First-principles data

the reaction TiCpCl3* + H* → TiCpCl2* + HCl* on Al-terminated γ-TiAl(110) precovered with 6.6 H per nm² (1.37 nm² of surface per periodic cell) was studied in r2SCAN+rVV10//rev-vdW-DF2 (remark: the same calculation in rev-vdW-DF2 missed its lab check on clean surfaces' barriers; the layer has a lower arrangement that the search missed; the energy of spin polarization is rev-vdW-DF2's; the path's real top is probably higher; only an estimate, as no saddle converged; the slab's lower magnetic state isn't used; it binds differently on the clean surface; the clean surface's value is doubtful), where its energy of the transition state less that on the clean surface, both relative to the gas equals 0.04 eV. Within RPBE//rev-vdW-DF2, the reaction Pt(CH3)2(CO)2* + H* → Pt(CH3)(CO)2* + CH4* on Si-terminated PtSi(011) (axes b < a < c) precovered with 2.5 H per nm² (1.58 nm² of surface per periodic cell) is found to have an energy of the transition state less that on the clean surface, both relative to the gas of 0.06 eV. MoOCl4(ads) → MoCl4(ads) + O(ads) on Mo(110) at a CO precoverage of 10.7 nm⁻² (1.12 nm² of surface per periodic cell) was studied in rev-vdW-DF2 (remark: this method missed its lab check on clean surfaces' barriers; the layer rearranges into a higher form than its reference, and a lower one may exist; only an estimate, as no saddle converged; it binds differently on the clean surface), where its energy of the transition state less that on the clean surface, both relative to the gas equals 5.64 eV. Within rev-vdW-DF2, the reaction Ir(acac)3* + O* → Ir(CH3C(O)CC(CH3)O)(acac)2* + OH* on Ir(211) precovered with 5.5 O per nm² (1.82 nm² cell, acac: acetylacetonate) (remark: this method missed its lab check on clean surfaces' barriers; the layer rearranges into a higher form than its reference, and a lower one may exist; the search may have missed a lower arrangement of the layer; the clean surface's cell may differ in width) is found to have an energy of the transition state less that on the clean surface, both relative to the gas of 1.94 eV. the conversion of adsorbed CH3CH2OH to adsorbed CH3CH2O plus adsorbed hydrogen on Ru(0001) covered beforehand by 0.6 p-cymene per nm² (1.59 nm² cell, cymene: p-cymene) was studied in optB88-vdW//rev-vdW-DF2 (remark: the same calculation in rev-vdW-DF2 missed its lab check on clean surfaces' barriers; the clean surface's cell may differ in width), where its energy of the transition state less that on the clean surface, both relative to the gas equals -0.14 eV. Within rev-vdW-DF2, the surface reaction AlH(CH3)2(a) → AlH(CH3)(a) + CH3(a) on Al-terminated θ-CuAl2(001) in the presence of preadsorbed I (6.8 atoms nm⁻²) (1.46 nm² of surface per periodic cell) (remark: this method missed its lab check on clean surfaces' barriers; the surface itself rearranges; it binds differently on the clean surface) is found to have an energy of the transition state less that on the clean surface, both relative to the gas of 1.21 eV. the reaction SiH3N(CH3)2* → SiH2N(CH3)2* + H* on Si-terminated tetragonal WSi2(112) precovered with 4.0 N(CH3)2 per nm² (1.24 nm² cell) was studied in optB88-vdW//rev-vdW-DF2 (remark: the same calculation in rev-vdW-DF2 missed its lab check on clean surfaces' barriers; it binds differently on the clean surface), where its energy of the transition state less that on the clean surface, both relative to the gas equals 1.75 eV. the reaction Si2Cl6* → 2 SiCl3* on Si-terminated tetragonal MoSi2(112) precovered with 19.4 Mo per nm² (1.24 nm² of surface per periodic cell) was studied in r2SCAN+rVV10//rev-vdW-DF2 (remark: the same calculation in rev-vdW-DF2 missed its lab check on clean surfaces' barriers; the clean surface's value is doubtful; only an estimate, as no saddle converged; a reactant or product has no intact minimum; it binds differently on the clean surface), where its energy of the transition state less that on the clean surface, both relative to the gas equals -1.61 eV. Within rev-vdW-DF2, the reaction Ti(CH3CH(CH3)O)4* → Ti(CH3CH(CH3)O)3* + CH3CH(CH3)O* on Si-terminated C54-TiSi2(111) precovered with 2.8 CH3CH(CH3)O per nm² (1.82 nm² of surface per periodic cell) (remark: this method missed its lab check on clean surfaces' barriers; the surface itself rearranges; the search may have missed a lower arrangement of the layer; it binds differently on the clean surface) is found to have an energy of the transition state less that on the clean surface, both relative to the gas of 0.93 eV. Within RPBE//rev-vdW-DF2, the reaction IrF6* → IrF5* + F* on Si-terminated IrSi(011) (axes b < a < c) precovered with 7.6 CH3 per nm² (1.57 nm² of surface per periodic cell) (remark: the layer rearranges into a higher form than its reference, and a lower one may exist; the clean surface's value is doubtful) is found to have an energy of the transition state less that on the clean surface, both relative to the gas of 2.78 eV. the reaction CH3CH(CH3)OH* → CH3CH(CH3)O* + H* on Rh(111) precovered with 1.9 (EtCp) per nm² (1.57 nm² cell) was studied in rev-vdW-DF2 (remark: this method missed its lab check on clean surfaces' barriers; it binds differently on the clean surface; the clean surface's cell may differ in width), where its energy of the transition state less that on the clean surface, both relative to the gas equals -0.02 eV. Within rev-vdW-DF2, the reaction Ni(CH2CHCH2)(Cp)* → Ni(CH2CHCH)(Cp)* + H* on Si-terminated NiSi2(111) precovered with 5.2 CH2CHCH2 per nm² (1.15 nm² of surface per periodic cell) (remark: this method missed its lab check on clean surfaces' barriers; the layer has a lower arrangement that the search missed; the surface itself rearranges; counts from the reactant's rearranged layer; the top may be too high, as its layer is in a higher form than the reactant's; the search may have missed a lower arrangement of the layer; it binds differently on the clean surface) is found to have an energy of the transition state less that on the clean surface, both relative to the gas of 1.82 eV. Within optB88-vdW//rev-vdW-DF2, the reaction Ru(acac)2(CO)2* → Ru(acac)2(CO)* + CO* on Al-terminated RuAl(100) precovered with 2.5 CH3 per nm² (1.61 nm² cell, acac: acetylacetonate) (remark: the same calculation in rev-vdW-DF2 missed its lab check on clean surfaces' barriers; the clean surface was searched harder than the layer; it binds differently on the clean surface) is found to have an energy of the transition state less that on the clean surface, both relative to the gas of -1.55 eV. SiH3Cl* dissociation into SiH3* and Cl* on Si-terminated NbSi2(10-12) with 6.5 preadsorbed Br atoms per nm² (1.53 nm² of surface per periodic cell) was studied in RPBE//rev-vdW-DF2 (remark: the surface itself rearranges; only an estimate, as no saddle converged; it binds differently on the clean surface), where its energy of the transition state less that on the clean surface, both relative to the gas equals 1.82 eV. Within optB88-vdW//rev-vdW-DF2, the elementary step CoH(PF3)4* → CoH(PF3)3* + PF3* on CoSi(100) (Co/Si termination) precovered with 5.1 CH3 per nm² (1.56 nm² of surface per periodic cell) (remark: the same calculation in rev-vdW-DF2 missed its lab check on clean surfaces' barriers; only an estimate, as no saddle converged; the clean surface's value is doubtful) is found to have an energy of the transition state less that on the clean surface, both relative to the gas of 0.81 eV. Within r2SCAN+rVV10//rev-vdW-DF2, the reaction TiCpCl3* → TiCl3* + (Cp)* on Al-terminated Al3Ti(110) precovered with 17.1 Al per nm² (1.4 nm² cell) (remark: the same calculation in rev-vdW-DF2 missed its lab check on clean surfaces' barriers; the barrier may be too high, as the path starts above the reactants' lowest state; DFT didn't follow the whole path; the clean surface's value is doubtful; it binds differently on the clean surface) is found to have an energy of the transition state less that on the clean surface, both relative to the gas of 1.06 eV. the reaction SiHCl3* → SiHCl2* + Cl* on Si-terminated MnP-type RhSi(011) (axes b < a < c) precovered with 12.6 Si per nm² (1.58 nm² cell) was studied in rev-vdW-DF2 (remark: this method missed its lab check on clean surfaces' barriers; the search may have missed a lower arrangement of the layer; the clean surface's value is doubtful; the saddle is mainly another motion than the bond's breaking; it binds differently on the clean surface), where its energy of the transition state less that on the clean surface, both relative to the gas equals 0.31 eV. Within RPBE//rev-vdW-DF2, TaI2* dissociation to TaI* + I* over Al-precovered, Al-terminated Al3Ta(110) (17.2 adatoms/nm²) (1.4 nm² of surface per periodic cell) (remark: the top lies below the separated reactants or products) is found to have an energy of the transition state less that on the clean surface, both relative to the gas of 0.00 eV. the cleavage of adsorbed SiCl4 to adsorbed SiCl3 plus adsorbed Cl on Ru/Si-terminated CsCl-type RuSi(110) precovered to 16.5 Ru per nm² (0.97 nm² of surface per periodic cell) was studied in r2SCAN+rVV10//rev-vdW-DF2 (remark: the same calculation in rev-vdW-DF2 missed its lab check on clean surfaces' barriers; the program warned about an electronic state; the saddle is mainly another motion than the bond's breaking; it binds differently on the clean surface; DFT didn't follow the whole path; the clean surface's value is doubtful; further bonds break past the saddle), where its energy of the transition state less that on the clean surface, both relative to the gas equals -1.24 eV. Within rev-vdW-DF2, SiH2I2* dissociation into SiH2I* and I* on Si-terminated Mo3Si(110) with 8.9 preadsorbed Cl atoms per nm² (1.35 nm² of surface per periodic cell) (remark: this method missed its lab check on clean surfaces' barriers; the layer rearranges into a higher form than its reference, and a lower one may exist; it binds differently on the clean surface) is found to have an energy of the transition state less that on the clean surface, both relative to the gas of 4.25 eV. Within r2SCAN+rVV10//rev-vdW-DF2, the reaction AlCl3* → AlCl2* + Cl* on Al/Ni-terminated NiAl(110) precovered with 2.4 acac per nm² (1.64 nm² cell, acac: acetylacetonate) (remark: the same calculation in rev-vdW-DF2 missed its lab check on clean surfaces' barriers; the saddle has no imaginary mode on a rigid slab; the clean surface's cell may differ in width) is found to have an energy of the transition state less that on the clean surface, both relative to the gas of -0.27 eV. Within optB88-vdW//rev-vdW-DF2, the reaction Ni(dmap)* → Ni* + dmap* on Ni/Si-terminated NiSi(111) precovered with 10.4 O per nm² (1.16 nm² cell, dmap: 1-dimethylamino-2-propoxide) (remark: the same calculation in rev-vdW-DF2 missed its lab check on clean surfaces' barriers; the layer has a lower arrangement that the search missed; the surface itself rearranges; the layer rearranges into a lower form than its reference; the search may have missed a lower arrangement of the layer; may include a further rebuilding of the surface; the clean surface was searched harder than the layer; only an estimate, as no saddle converged) is found to have an energy of the transition state less that on the clean surface, both relative to the gas of -0.69 eV. the reaction HF* → F* + H* on Si-terminated TaSi2(10-12) precovered with 19.6 F per nm² (1.53 nm² of surface per periodic cell) was studied in rev-vdW-DF2 (remark: this method missed its lab check on clean surfaces' barriers; the layer has a lower arrangement that the search missed; the surface itself rearranges; counts from the reactant's rearranged layer; the top may be too high, as its layer is in a higher form than the reactant's; may include a further rebuilding of the surface; a lower path, on which other bonds change too, may exist; it binds differently on the clean surface), where its energy of the transition state less that on the clean surface, both relative to the gas equals 1.64 eV. the reaction NH* + O* → OH* + N* on Si-terminated CoSi2(111) precovered with 9.9 N per nm² (1.12 nm² of surface per periodic cell) was studied in r2SCAN+rVV10//rev-vdW-DF2 (remark: the same calculation in rev-vdW-DF2 missed its lab check on clean surfaces' barriers; the surface itself rearranges; the program warned about an electronic state; the layer rearranges into a higher form than its reference, and a lower one may exist; may include a further rebuilding of the surface), where its energy of the transition state less that on the clean surface, both relative to the gas equals -2.87 eV.